First-principles data

Si–Si bond cleavage in the SiGe cluster model Si(OH)₃-Si(GeH₃)₃ by F⁻ in aqueous solution, associative pathway, 3 additional explicit waters, etchant concentration 1 mol/L by PBE0-D3(BJ)/SMD//B3LYP-D4 (remark: this method missed its lab check; the change with temperature is unreliable) → log10 of the reaction rate per bond in 1/s from the Eyring equation at 80 °C with 1 M etchant 4.1
aqueous-phase scission of the Si-C linkage by F⁻ in the SiF₃-CH₃ cluster representing a low-κ organosilicate dielectric, no further explicit solvent waters, etchant at 1 M, associative pathway by PBE0-D3(BJ)/SMD//B3LYP-D4 (remark: this method missed its lab check; rough, as its top isn't a saddle; B3LYP-D4 and ωB97M-V disagree, so the saddle may be misplaced; with so few waters the barrier may be far off) → log10 of the reaction rate per bond in 1/s from the Eyring equation at 25 °C with 1 M etchant -30.5
hydrolysis of the Si-P bond of Si(OH)₃-PH₂ (a cluster model of phosphorus-doped silicon) in aqueous solution, associative reaction in pure water with 3 more waters included explicitly by ωB97M-V/C-PCM//B3LYP-D4 (remark: this method missed its lab check; the change with temperature is unreliable) → decadic logarithm of the Eyring–Polanyi rate per bond in s⁻¹ at 80 °C in neat water -2.5, decadic logarithm of the Eyring–Polanyi rate per bond in s⁻¹ at 160 °C in neat water -1.5
the aqueous cleavage of the Si-N bond of Si(SiH3)2(NH2)-NHSiH3 (a cluster model of silicon-rich nitride) by OH⁻, 3 further explicit waters, etchant at 1 mol/L, associative path by LC-ωPBE-D3(BJ)/SMD//B3LYP-D4 (remark: this method missed its lab check; the change with temperature is unreliable; ωB97M-V's Si-N barriers are far below those from measured etch rates) → log10 of the reaction rate per bond in 1/s from the Eyring equation at 80 °C with 1 M etchant 1.4
the aqueous cleavage of the Ti-O bond of Ti(OH)3-OTi(OH)3 (a cluster model of TiO2) by H2SO4, 3 further explicit waters, etchant at 1 mol/L, its parts already together, a path on which the metal first binds the new group by PBE0-D3(BJ)/SMD//B3LYP-D4 (remark: this method missed its lab check; the change with temperature is unreliable; the metal has fewer neighbors than in many solids, so may react far more easily than its film; the metal may hold too few waters; ωB97M-V's barriers on metals are below measured ones; forms with a further bridge, which can be much lower, were left out) → decadic logarithm of the Eyring–Polanyi rate per bond in s⁻¹ at 80 °C with the pre-formed etchant complex at 1 mol dm⁻³ 6.5, decadic logarithm of the Eyring–Polanyi rate per bond in s⁻¹ at 160 °C with the pre-formed etchant complex at 1 mol dm⁻³ 7.4
the aqueous cleavage of the Si-N bond of Si(OH)3-NH2 (a cluster model of silicon nitride) by OH⁻, 2 further explicit waters, etchant at 1 mol/L, associative path by r²SCAN-D4/SMD//B3LYP-D4 (remark: this method missed its lab check; the change with temperature is unreliable; ωB97M-V's Si-N barriers are far below those from measured etch rates) → log10 of the reaction rate per bond in 1/s from the Eyring equation at 80 °C with 1 M etchant 6.0
hydrolytic cleavage of the aluminum–phosphorus bond of the AlP model compound Al(OH)₂(H₂O)-PH₂ by H₃O⁺ in aqueous acid, 1 M etchant, +3 explicit H2O, hydrolytic cleavage by PBE0-D3(BJ)/SMD//B3LYP-D4 (remark: this method missed its lab check; the change with temperature is unreliable; the metal has fewer neighbors than in many solids, so may react far more easily than its film; the metal may hold too few waters; ωB97M-V's barriers on metals are below measured ones) → log10 of the reaction rate per bond in 1/s from the Eyring equation at 80 °C with 1 M etchant 8.2, log10 of the reaction rate per bond in 1/s from the Eyring equation at 160 °C with 1 M etchant 7.8
Si-Si bond cleavage in SiH(SiH₃)₂-SiH₃ (a cluster model of silicon) by HF in aqueous solution, etchant 1 mol dm⁻³, 1 additional explicit solvent water, associative mechanism by DLPNO-CCSD(T)/CBS//B3LYP-D4 plus ωB97M-V/SMD solvation (remark: this method missed its lab check; the change with temperature is unreliable) → log10 of the reaction rate per bond in 1/s from the Eyring equation at 80 °C with 1 M etchant -14.7
H₃O⁺-assisted cleavage of the Si–O bond by HF in water for the Si(GeH₃)₃-OH cluster model of SiGe, 3 extra explicit H2O, [preassociated etchant] = 1 M, associative mechanism by LC-ωPBE-D3(BJ)/SMD//B3LYP-D4 (remark: this method missed its lab check; the change with temperature is unreliable; rough, as its top isn't a saddle) → decadic logarithm of the Eyring–Polanyi rate per bond in s⁻¹ at 80 °C with the pre-formed etchant complex at 1 mol dm⁻³ 4.9
the aqueous cleavage of the Si-N bond of SiF3-N(CH3)SiH3 (a cluster model of SiCN) by F⁻, 3 further explicit waters, etchant at 1 mol/L, associative path by LC-ωPBE-D3(BJ)/SMD//B3LYP-D4 (remark: this method missed its lab check; the change with temperature is unreliable; ωB97M-V's Si-N barriers are far below those from measured etch rates) → log10 of the reaction rate per bond in 1/s from the Eyring equation at 80 °C with 1 M etchant 5.6
aqueous cleavage of the Si-C bond of the corner unit Si(OH)-CH₂ of the Si₄(CH₂)₆ cage, H-terminated at its other corners (cluster model of SiC), by OH⁻, associative pathway, 3 additional explicit waters, etchant concentration 1 mol/L by PBE0-D3(BJ)/SMD//B3LYP-D4 (remark: this method missed its lab check; the change with temperature is unreliable) → log10 of the reaction rate per bond in 1/s from the Eyring equation at 80 °C with 1 M etchant -8.3
HF attack on a Si(GeH₃)(OH)₂-GeH₃ cluster representing SiGe with Si–Ge bond rupture in aqueous medium, associative pathway, 6 additional explicit waters, etchant concentration 1 mol/L by ωB97M-V/C-PCM//B3LYP-D4 (remark: this method missed its lab check; the change with temperature is unreliable; ωB97M-V's barriers for Ge and SiGe are far above those from measured etch rates) → log10 of the reaction rate per bond in 1/s from the Eyring equation at 80 °C with 1 M etchant 1.7